Computed values

Calculations on the reaction [C5H7O2]* + HfCl4 → Cl* + [C5H7O2]HfCl3* at a full inhibitor layer of acetylacetone (enol) (bound by Hacac → C5H7O2* + ½ H2; 2.7 per nm²) on clean W(110) (in-plane cell area 1.48 nm²) with r²SCAN+rVV10 (remark: an unconfirmed saddle) yield a Bader atomic charge of the W atom taking part in the reaction, at the transition state of 0.15 e, a Bader atomic charge of the O atom taking part in the reaction, at the transition state of -1.17 e, a Bader atomic charge of the Hf atom taking part in the reaction, at the transition state of 2.37 e and a Bader atomic charge of the Cl atom taking part in the reaction, at the transition state of -0.68 e.